We ran MACE-MPA-0 (machine-learned potential) on PbCo7 (I4/mmm) and found that its formation enthalpy is 0.23 eV atom⁻¹.
We ran DFT (PBEsol) on Co2Cr (Cmcm) (under biaxial strain of +2% in the (001) plane) and found that its density of states N(E) averaged over approximately EF ± 0.2 eV is 1.139 states/eV per atom, its total energy per atom referenced to zero strain is 14.59 meV atom⁻¹ and its average of the two in-plane principal stresses (tension taken as positive) is 10.88 GPa.
When Rb2CaMgSb2 (P-4m2) is calculated with PET-OMat-S+D3(BJ) (machine-learned potential) (remark: without LO-TO splitting), the ω_max(Γ) is 221 cm⁻¹.
When InTa4MgC2 (P-6m2) is calculated with TPSS (remark: doubtful: it includes the strain energy of another functional's geometry), the formation enthalpy is -0.40 eV atom⁻¹.
We ran optPBE-vdW on Zn4ScAs2 (P42/mnm) and found that its formation enthalpy is -0.13 eV atom⁻¹.
We ran rVV10 on Pd3Nb2S8 (P-3m1) and found that its V/N is 24.7 Å³/atom.
When Si (Ia-3) (+3.6% uniaxial strain along [001], other dimensions held) is calculated with WC, the total energy per atom referenced to zero strain is 12.71 meV atom⁻¹ and the σ (uniaxial, tension positive) is 6.143 GPa.
We ran PET-OMat-S (machine-learned potential) on Sn2GeSi (R-3m) and found that its wavenumber of the lowest-lying optical phonon at the Brillouin zone centre (negative if imaginary) is 28.42 cm⁻¹.
We ran r2SCAN meta-GGA on ScLaOS2 (P4/nmm) and found that its formation enthalpy is -2.78 eV atom⁻¹.
We ran SevenNet-0 (machine-learned potential) on Ru6AgPt (P4/mmm) and found that its formation enthalpy is 0.31 eV atom⁻¹.
We ran HSE06 hybrid DFT on Co2TaB (P21/c) and found that its computed electronic band gap is 0.00 eV.
We ran HISS on Au5Cr3 (Cmmm) (P = 6 GPa) (remark: not the ground state) and found that its density of states N(E) averaged over approximately EF ± 0.2 eV is 0.239 states/eV per atom, its spin polarization near EF is -4.60 % and its maximum spin magnetic moment on a single atom is 4.152 μ_B.